Computed values

## Sr2RuNbO6 in P4/mmm, No. 123, pressure: 4.5 GPa
PBEsol results
lattice parameter a: 5.550 Å
length of lattice vector c: 3.943 Å
ρ: 6.359 g/cm³
avg. NN distance rNN: 2.117 Å
shortest Sr nearest-neighbour distance: 2.775 Å
first-shell Sr bond distance (max.): 2.782 Å